Computed values

MACE-MPA-0 (machine-learned potential) predicts that Hf6GaSb2 (P-62m, hexagonal) (remark: without LO-TO splitting) has a top optical phonon of 207 cm⁻¹. PBEsol gives YSc2In2N5 (I4/mmm, tetragonal) (remark: without LO-TO splitting) a top optical phonon of 604 cm⁻¹. PBEsol gives Pd7Al3 (C2/m, monoclinic) (remark: without LO-TO splitting) a top optical phonon of 317 cm⁻¹. PET-OMat-S (machine-learned potential) gives Ga3Al2P2Sb3 (Cm, monoclinic) (remark: without LO-TO splitting) a top optical phonon of 392 cm⁻¹.